YCuS2 [P-4m2] by r2SCANh -> theoretical energy band gap 2.3 eV